{"formula": "L21 MgNi2Sn", "xc": "r2SCAN meta-GGA", "compression modulus [GPa]": 130}
{"formula": "CdBe31Te32", "sg": "P-43m", "xc": "HSE06 hybrid DFT", "formation energy per atom [eV per atom]": -0.5}
{"formula": "FeIrAl2", "sg": "I4/mmm", "case": "neutral Fe vacancy (V_Fe), under iron-rich conditions", "xc": "r2SCAN meta-GGA", "energy of formation [eV]": 0.3}
{"formula": "K3DySc2O6", "sg": "C2/m", "xc": "HSE06 hybrid DFT", "remark": "4f levels left out", "calculated band gap Eg [eV]": 5.4}
{"formula": "Mn3Pd5CuPb (001)", "sg": "Pmm2", "xc": "r2SCAN meta-GGA", "H2S adsorption energy ΔE_ads in the molecular state from r2SCAN [eV]": -0.19}
{"formula": "LiScRuTe", "sg": "F-43m", "xc": "r2SCAN meta-GGA", "ρ_calc [g/cm3]": 6.55, "atomisation energy per atom [eV per atom]": 3.85, "DOS(EF) [per eV per atom]": 0.235}
{"formula": "sigma-W2Ir", "xc": "r2SCAN meta-GGA", "formation energy per atom [eV per atom]": -0.1}
{"formula": "InZr2N3", "sg": "P-3m1", "xc": "r2SCAN meta-GGA", "ρ_calc [g/cm3]": 6.50, "energy relative to competing phases [meV/atom]": 146, "atomisation energy per atom [eV per atom]": 5.96}
{"formula": "ordered Rb0.75Li0.25Si", "sg": "P213", "xc": "r2SCAN+rVV10", "magnetic moment [μB/atom]": 0.0}
{"formula": "ZrSnGe", "sg": "Cmcm", "xc": "r2SCAN meta-GGA", "ρ_calc [g/cm3]": 7.59, "energy relative to competing phases [meV/atom]": 99, "atomisation energy per atom [eV per atom]": 4.76, "DOS(EF) [per eV per atom]": 0.25}
{"formula": "Sc3ZrN4", "sg": "Pm-3m", "case": "neutral N vacancy (V_N)", "xc": "r2SCAN meta-GGA", "total magnetic moment change ΔM upon vacancy formation [μB]": 0.00}
{"formula": "Al2TiO5", "sg": "C2/m", "xc": "r2SCAN meta-GGA", "ρ_calc [g/cm3]": 3.40, "energy relative to competing phases [meV/atom]": 38, "atomisation energy per atom [eV per atom]": 6.54, "experimental value": "Al2TiO5 (Cmcm): density 3.68 g/cm³"}
{"formula": "BiAsO3 (010)", "sg": "P-1", "xc": "r2SCAN meta-GGA", "γ_surf [J/m2]": 0.1}
{"formula": "ordered Ba0.5Ca0.5O", "sg": "Pnma", "xc": "r2SCAN+rVV10", "compression modulus [GPa]": 87}
{"formula": "Cs2NdTbTe4", "sg": "P2/c", "xc": "r2SCAN meta-GGA", "remark": "4f moments left out", "magnetic moment [μB/atom]": 0.0}
{"formula": "ordered Ga0.5Al0.5BO3", "sg": "C2/c", "xc": "r2SCAN meta-GGA", "formation energy per atom [eV per atom]": -2.6}
{"formula": "Sr3Po2Br2", "sg": "R-3m", "case": "Rb at the Sr position (Rb_Sr)", "xc": "the study of a defect (r2SCAN+rVV10, along one configuration coordinate)", "acceptor emission bandwidth at RT [eV]": 0.37, "HR factor of the defect": 26.1}
{"formula": "BeGa2Se4", "sg": "I-4", "xc": "r2SCAN+rVV10", "lowest hole effective mass in any crystal direction [m₀]": 0.57, "hole effective mass in the heaviest direction [m₀]": 0.75, "magnitude of the exchange splitting of the valence band edge [eV]": 0.00, "energy separation between the highest and second-highest valence bands at the VBM k-point [eV]": 0.00}
{"formula": "double perovskite NaLaMgWO6", "sg": "P21", "xc": "r2SCAN+U", "calculated band gap Eg [eV]": 3.8}
{"formula": "MgNiTa4O12 (201)", "sg": "Cmmm", "xc": "r2SCAN meta-GGA", "γ_surf [J/m2]": 1.3}
{"formula": "Cu2SiTe2Se", "sg": "Cmc21", "xc": "HSE06 hybrid DFT", "calculated minimum direct band gap [eV]": 1.21, "calculated Eg^SOC [eV]": 0.94}
{"formula": "HoErReB6", "sg": "Pbam", "case": "(041) surface", "xc": "r2SCAN+rVV10", "vacuum work function [eV]": 4.0}
{"formula": "Sc6B6N2HF", "sg": "R3m", "xc": "r2SCAN meta-GGA", "formation energy per atom [eV per atom]": -1.4}
{"formula": "Zn3Se2S", "sg": "P3m1", "case": "(11-20) surface", "xc": "r2SCAN+rVV10", "ionisation energy [eV]": 6.0}